{"formula": "barium yttrium scandium oxide Ba2YScO5", "sg": "Cmc21, no. 36", "xc": "DFT (r2SCAN)", "remark": "signs depend on the cell's orientation", "SHG coefficient d31 [pm/V]": -2.85, "SHG coefficient d33 [pm/V]": 1.18, "SHG coefficient d32 [pm/V]": -0.58}
{"formula": "rubidium sulfide Rb2S2", "sg": "P-62m, no. 189", "xc": "DFT (r2SCAN)", "remark": "signs depend on the cell's orientation", "SHG coefficient d11 [pm/V]": 0.25}
{"formula": "platinum fluoride PtF4", "sg": "Fdd2, no. 43", "xc": "DFT (r2SCAN)", "remark": "signs depend on the cell's orientation", "SHG coefficient d31 [pm/V]": -14.8, "SHG coefficient d32 [pm/V]": -12.0, "SHG coefficient d33 [pm/V]": 0.83}
{"formula": "copper indium aluminum sulfide Cu2InAlS4", "sg": "I-42m, no. 121", "xc": "DFT (r2SCAN)", "remark": "signs depend on the cell's orientation", "SHG coefficient d14 [pm/V]": 5.82}
{"formula": "MgCdSe2", "sg": "P3m1", "xc": "DFT (r2SCAN)", "remark": "signs depend on the cell's orientation", "SHG coefficient d33 [pm/V]": -10.7, "SHG coefficient d22 [pm/V]": -7.35, "SHG coefficient d31 [pm/V]": 4.19}
{"formula": "SiC", "sg": "P63mc, no. 186", "xc": "DFT (r2SCAN)", "remark": "signs depend on the cell's orientation", "SHG coefficient d33 [pm/V]": 10.0, "SHG coefficient d31 [pm/V]": -5.76}
{"formula": "Mg3SnC4O12", "sg": "R32, no. 155", "xc": "DFT (r2SCAN)", "remark": "signs depend on the cell's orientation", "SHG coefficient d11 [pm/V]": 2.50}
{"formula": "lutetium yttrium oxide LuY7O12", "sg": "I212121, no. 24", "xc": "DFT (r2SCAN)", "remark": "signs depend on the cell's orientation", "SHG coefficient d14 [pm/V]": 0.14}
{"formula": "WTiCaBa3O9", "sg": "P63mc, no. 186", "xc": "DFT (r2SCAN)", "remark": "signs depend on the cell's orientation", "SHG coefficient d33 [pm/V]": -1.53, "SHG coefficient d31 [pm/V]": 0.76}
{"formula": "zirconium tungsten oxide ZrW2O8", "sg": "Pmn21, no. 31", "xc": "DFT (r2SCAN)", "remark": "signs depend on the cell's orientation", "SHG coefficient d33 [pm/V]": -2.55, "SHG coefficient d31 [pm/V]": -0.35, "SHG coefficient d32 [pm/V]": -0.24}
{"formula": "potassium bismuth copper sulfide KBi2CuS4", "sg": "Cmc21, no. 36", "xc": "DFT (r2SCAN)", "remark": "signs depend on the cell's orientation", "SHG coefficient d33 [pm/V]": -118, "SHG coefficient d32 [pm/V]": -7.81, "SHG coefficient d31 [pm/V]": 5.91}
{"formula": "Al2SrSiO3N2", "sg": "P212121, no. 19", "xc": "DFT (r2SCAN)", "remark": "signs depend on the cell's orientation", "SHG coefficient d14 [pm/V]": -0.77}
{"formula": "magnesium zinc titanium oxide MgZnTi2O6", "sg": "R3, no. 146", "xc": "DFT (r2SCAN)", "remark": "signs depend on the cell's orientation", "SHG coefficient d11 [pm/V]": 2.39, "SHG coefficient d33 [pm/V]": 1.80, "SHG coefficient d22 [pm/V]": -1.51, "SHG coefficient d31 [pm/V]": 0.82}
{"formula": "indium aluminum phosphide In3AlP4", "sg": "P-43m, no. 215", "xc": "DFT (r2SCAN)", "remark": "signs depend on the cell's orientation", "SHG coefficient d14 [pm/V]": 46.1}
{"formula": "gallium tin sulfide Ga4SnS7", "sg": "Pc, no. 7", "xc": "DFT (r2SCAN)", "remark": "signs depend on the cell's orientation", "SHG coefficient d33 [pm/V]": 15.0, "SHG coefficient d32 [pm/V]": -5.48, "SHG coefficient d31 [pm/V]": -5.15, "SHG coefficient d13 [pm/V]": 1.58, "SHG coefficient d11 [pm/V]": -0.47, "SHG coefficient d12 [pm/V]": -0.09}
{"formula": "H3O5LiS", "sg": "Pna21, no. 33", "xc": "DFT (r2SCAN)", "remark": "signs depend on the cell's orientation", "SHG coefficient d32 [pm/V]": -0.35, "SHG coefficient d33 [pm/V]": 0.22, "SHG coefficient d31 [pm/V]": -0.15}
{"formula": "rubidium zinc beryllium fluoride RbZnBe3F9", "sg": "P-6c2, no. 188", "xc": "DFT (r2SCAN)", "remark": "signs depend on the cell's orientation", "SHG coefficient d22 [pm/V]": 0.07}
{"formula": "cadmium zinc selenide CdZnSe2", "sg": "Cm, no. 8", "xc": "DFT (r2SCAN)", "remark": "signs depend on the cell's orientation", "SHG coefficient d11 [pm/V]": 28.9, "SHG coefficient d32 [pm/V]": -22.8, "SHG coefficient d13 [pm/V]": -17.8, "SHG coefficient d33 [pm/V]": 15.6, "SHG coefficient d31 [pm/V]": 12.0, "SHG coefficient d12 [pm/V]": -11.3}
{"formula": "calcium tungsten oxide CaWO4", "sg": "Cmc21, no. 36", "xc": "DFT (r2SCAN)", "remark": "signs depend on the cell's orientation", "SHG coefficient d33 [pm/V]": 12.6, "SHG coefficient d32 [pm/V]": 6.45, "SHG coefficient d31 [pm/V]": 6.12}
{"formula": "huntite-type HoAl3B4O12", "xc": "DFT (r2SCAN)", "remark": "signs depend on the cell's orientation", "SHG coefficient d11 [pm/V]": 1.77}
{"formula": "GaSiPS", "sg": "P3m1, no. 156", "xc": "DFT (r2SCAN)", "remark": "signs depend on the cell's orientation", "SHG coefficient d33 [pm/V]": -10.4, "SHG coefficient d22 [pm/V]": 7.48, "SHG coefficient d31 [pm/V]": 3.52}
{"formula": "KBe2BO3F2", "sg": "R32, no. 155", "xc": "DFT (r2SCAN)", "remark": "signs depend on the cell's orientation", "SHG coefficient d11 [pm/V]": -0.54}
{"formula": "magnesium cadmium zinc telluride Mg2CdZn2Te5", "sg": "I-4m2, no. 119", "xc": "DFT (r2SCAN)", "remark": "signs depend on the cell's orientation", "SHG coefficient d31 [pm/V]": -31.7}
{"formula": "Ag2SrSiSe3S", "sg": "P1, no. 1", "xc": "DFT (r2SCAN)", "remark": "signs depend on the cell's orientation", "SHG coefficient d11 [pm/V]": 6.88, "SHG coefficient d22 [pm/V]": 6.30, "SHG coefficient d33 [pm/V]": -3.39, "SHG coefficient d23 [pm/V]": -1.82, "SHG coefficient d13 [pm/V]": -1.38, "SHG coefficient d16 [pm/V]": 1.10}
{"formula": "BiSc3B4O12", "sg": "R32, no. 155", "xc": "DFT (r2SCAN)", "remark": "signs depend on the cell's orientation", "SHG coefficient d11 [pm/V]": 4.90}
{"formula": "CdCu2SiTe2S2", "sg": "C2, no. 5", "xc": "DFT (r2SCAN)", "remark": "signs depend on the cell's orientation", "SHG coefficient d23 [pm/V]": -52.5, "SHG coefficient d14 [pm/V]": -35.7, "SHG coefficient d22 [pm/V]": -29.3, "SHG coefficient d16 [pm/V]": 15.0}
{"formula": "NbMgLaSrO6", "sg": "I-4, no. 82", "xc": "DFT (r2SCAN)", "remark": "signs depend on the cell's orientation", "SHG coefficient d31 [pm/V]": -3.04, "SHG coefficient d14 [pm/V]": 1.17}
{"formula": "SnBa2OF6", "sg": "Cc, no. 9", "xc": "DFT (r2SCAN)", "remark": "signs depend on the cell's orientation", "SHG coefficient d12 [pm/V]": 0.38, "SHG coefficient d13 [pm/V]": -0.21, "SHG coefficient d32 [pm/V]": -0.19, "SHG coefficient d11 [pm/V]": 0.12, "SHG coefficient d31 [pm/V]": 0.10, "SHG coefficient d33 [pm/V]": -0.03}
{"formula": "Cu3MoO3F3", "sg": "R3", "xc": "DFT (r2SCAN)", "remark": "signs depend on the cell's orientation", "SHG coefficient d33 [pm/V]": 49.5, "SHG coefficient d31 [pm/V]": -48.5, "SHG coefficient d22 [pm/V]": 21.0, "SHG coefficient d11 [pm/V]": 5.23}
{"formula": "Ca4MgAl2Si3O14", "sg": "P1", "xc": "DFT (r2SCAN)", "remark": "signs depend on the cell's orientation", "SHG coefficient d16 [pm/V]": -0.08, "SHG coefficient d11 [pm/V]": 0.07, "SHG coefficient d32 [pm/V]": 0.07, "SHG coefficient d31 [pm/V]": -0.04}
{"formula": "wurtz-stannite ZnAg2SiS4", "xc": "DFT (r2SCAN)", "remark": "signs depend on the cell's orientation", "SHG coefficient d33 [pm/V]": 14.2, "SHG coefficient d32 [pm/V]": -5.97, "SHG coefficient d31 [pm/V]": -1.63}
{"formula": "KSi2BO6", "sg": "P212121, no. 19", "xc": "DFT (r2SCAN)", "remark": "signs depend on the cell's orientation", "SHG coefficient d14 [pm/V]": -0.14}